First-principles data

1. Ni6Al5Sn (Cmmm): PBEsol enthalpy of formation -0.56 eV atom⁻¹
2. Al2GaSc3N6 (Cm), +0.8% uniaxial strain along [001]: PBEsol directionally averaged hole effective mass (harmonic mean) 0.573 m_0, elastic strain energy 0.553 meV per atom, longitudinal stress in uniaxial tension (+) or compression (−) 1.982 GPa